Calculated properties

Task: estimate the PBEsol on r²SCAN geometries result for a substitutional Sb impurity (Sb_Hf) in hafnium metal in P6_3/mmc (remark: not checked against measurements).
Answer: solution energy (against bulk Sb) -1.02 eV

Task: estimate the PBEsol on r²SCAN geometries result for Cd on Mo's site in Mo3Al in Pm-3n (rich limits set by the pure elements or spontaneous vacancies, ignoring other compounds) (remark: not checked against measurements).
Answer: solution energy (Mo-rich, Cd from bulk Cd) 2.58 eV and solution energy (Al-rich, Cd from bulk Cd) 2.26 eV